First-principles data

At the r²SCAN level, Th₈N [Fm3̄m] (NSP calculation) shows a formation energy of -0.32 eV/atom.

At the r2SCANh level, Cu4Mg8Al3GeSe16 [Cm] shows a magnetic moment of 0.00 μB/atom.